Simulation summary

GGA-PBE predicts that Te₃O₅Se₄ (space group Amm2, orthorhombic) (remark: doubtful: it includes the strain energy of another functional's geometry) has a formation energy of -0.24 eV per atom.
HSE06@PBE predicts that CsInSe₃ (space group P2₁/c, monoclinic) (at the lattice parameters of CsInTe₃) has a computed smallest direct gap of 2.422 eV.